one-shot HSE06 on r2SCAN+rVV10 orbitals and geometries run on slab model of the antipolar orthorhombic Pbca ZrO₂ (001) surface (free-standing, 6 cation layers), indexed on a 10.1 × 5.3 × 5.1 Å cell, with 2 HF taken up on each face per 53 Å² cell (remark: not checked against measurements; the bare film is only metastable; sensitive to the arrangement of H) finished: ΔIP vs. bare film (bulk VBM reference, mean of both surfaces) = 0.12 eV
PBEsol on rescaled r2SCAN geometries run on tantalum nitride (space group No. 225), free-standing (111) slab, 1.91 nm thick,, 15 atomic layers, both faces Ta-terminated finished: DOS at EF = 0.422 states/(eV atom)
rev-vdW-DF2 run on SiH₃SiH₂SiH₂ on Si-terminated C54 TiSi₂(111) with preadsorbed C₆H₆ (1.7 nm⁻²), 1.82 nm² cell (remark: this method missed its lab check on clean surfaces; an adsorbed state may be short-lived; the clean surface's cell may differ in width) finished: change in adsorption energy relative to the clean surface (positive = weaker binding) = -0.19 eV
DD-RSH-CAM run on 2H-MoS2 (space group P63/mmc), Cr on Mo's site (remark: less sure for a partly filled d or f shell; this method missed its lab check) finished: (-1/0) defect level below the bottom of the conduction band = 0.61 eV
HISS run on Si dangling bond (backed by three C) with As in place of the Si near the interface of nitrided SiO2 on the polar faces of 4H-SiC, 0.7 Å into the 4H-SiC from interface 1, the Si face, (0001), of 4H-SiC against nitrided SiO2 (remark: one site in one model; one charge is only metastable; the same calculation in HSE06 missed its lab check) finished: E(+2/+1) − EV in terms of the 4H-SiC valence band edge = -0.37 eV
RPBE on rescaled r2SCAN geometries run on Al3Hf (space group I4/mmm), free-standing 0.81 nm thick (101) film, D022 structure, 9 atomic layers, both faces Al-terminated and cut 0.90 Å above the next Al layer (remark: partly reconstructed from the ideal cut) finished: DOS at EF = 0.220 states/(eV atom)
r2SCAN ΔSCF run on alpha-alumina (space group No. 167), (F_O + La_Al) complex, charge +1, atom: O with 3 Al at 1.84 to 1.92 Å and 1 La at 2.47 Å, 2.5 Å from the defect (remark: such values missed their lab check) finished: O 1s core-level binding energy shift from the defect-free crystal = -0.05 eV, initial-state component of the oxygen 1s XPS chemical shift, referenced to the defect-free host = 0.12 eV, ΔEB(O 1s) due to final-state effects (vs. the pristine host) = -0.17 eV
r2SCAN run on amorphous oxide with a metal composition of In:Ga:Zn = 1:4:1, Ga atom (bonded to 5 O at 1.83 to 2.06 Å), defect-free, quenched sample 7 (remark: such values missed their lab check; a learned potential made the glass; the sign means little, as η is near 1) finished: nuclear quadrupole coupling constant C_Q of ⁷¹Ga = 10.4 MHz, electric field gradient asymmetry parameter = 0.93
PW6B95-D3(BJ)//ωB97X-D3(BJ) run on initial complex of Mo(CH₃)₃Cl₂ with Al(CH₃)₃ on the gas-phase ligand-exchange pathway to Mo(CH₃)₄Cl + Al(CH₃)₂Cl, doublet (remark: not checked against measurements) finished: H(298 K) − ΣH(free reactants, 298 K) = -46.8 kJ mol⁻¹
r2SCAN run on excess oxygen atom in a-Ti₃₈B₂₅N₃₇, mean over cells, most stable site half filled in equilibrium with ideal triplet O2 gas (remark: not checked against measurements; a cell of the glass isn't fully settled; a most stable site has a host atom moved to another place, and a lower one may have been missed; a site's energy may be too low, if the glass itself settled; a learned potential made the glass) finished: log10 of the gas pressure in bar at 25 °C = -148.6, log10 of the gas pressure in bar at 100 °C = -116.9, log10 of the gas pressure in bar at 400 °C = -60.7
B3LYP-D4/C-PCM run on the fourth transition state in the aqueous cleavage of the Si-N bond of SiF3-NHSi(CH3)3 (a cluster model of SiCN) by H3PO4, 3 further explicit waters, etchant at 1 mol/L, associative path; at this point: H transfer finished: Si–N(leaving group) distance = 1.927 Å, magnitude of the unstable-mode frequency = 164 cm^-1
DD-PBE0 on HSE06 geometries run on ordered Hf₀.₅Zr₀.₅O₂ (space group No. 7), (Sc_Hf + V_O) complex, polar orthorhombic phase, Hf and Zr in alternate (001) planes, charge 0, spin 1/2, on the O site with 2 Hf and 1 Zr at a mean 2.11 Å, about C1 symmetry, nucleus: O with 1 Hf at 2.03 Å, 1 Zr at 2.13 Å and 1 Sc at 2.14 Å, 3.15 Å from the atom with the most spin finished: isotropic part of the ¹⁷O hyperfine tensor = -11.8 MHz, ¹⁷O anisotropic hfi parameter (A∥ − a)/2 = -2.80 MHz, electric quadrupole interaction constant eQV_zz/h of O-17 = 0.83 MHz, ∫(ρ↑ − ρ↓) dV over the atom's Voronoi cell = 0.041 electrons
r2SCAN run on Mg substituting for Al at the Σ3 (111)[11̄0] symmetric tilt grain boundary in NiAl with the CsCl structure, substituting on the most compressed Al site, one solute atom per 0.57 nm² (remark: not checked against measurements) finished: segregation energy from substitutional solution in the NiAl bulk (negative when the solute is bound) = 0.12 eV
r2SCAN+rVV10 run on β-Si3N4(0001) with 6.0 NH2 and 6.0 NH per nm², band of the C-C stretch of CH2 bonded to C and Ru (mixed with the C-C stretch of CH3 bonded to C; the lower in wavenumber of 2 such; one mode per cell) at the reacting site after the step Ru(dmbd)(CO)3 → Ru(dmbd)(CO)2* + CO (dmbd = 2,3-dimethylbutadiene), 1.5 nm² cell (remark: the product may have lower forms) finished: mean length of the bonds involved in the stretch = 1.445 Å, Cartesian harmonic force constant k coupling the two atoms along their bond = 26.1 eV/Å², participation of the named motion in the band = 52 %
RPBE//rev-vdW-DF2 run on reaction Rh(acac)(cod)* → Rh(CH3C(O)CHC(CH2)O)(cod)* + H* on Rh(111) precovered with 5.1 O per nm², 1.57 nm² cell, acac: acetylacetonate, cod: 1,5-cyclooctadiene (remark: the reactant is unbound in this method, so this means little) finished: activation barrier relative to the adsorbed reactant = 0.50 eV
HSE06 run on a Ga vacancy near the interface of SiO2 on GaN(1-100), 6.3 Å into the GaN from interface 1, at a site bonded to 4 N (remark: one site in one model; the defect moves or rebonds away from this site; this method missed its lab check) finished: trap energy ET − EV for the +3/0 transition, with respect to the a-SiO₂ valence band = 1.76 eV, CTL (+3/0) depth below the a-SiO₂ CBM = 5.72 eV